Calculated properties

At the rMS-RPBEl level, Ge substituting for Al (site 1 of 3) in GaAl5N5P (R3) (1 in 10) shows a total magnetic moment per cell of 0.919 Bohr magnetons and a maximum local spin moment of 0.195 Bohr magnetons. At the MS-B86bl level, orthorhombic NbPtGe (Pnma) shows a volume of 15.8 Å^3/atom.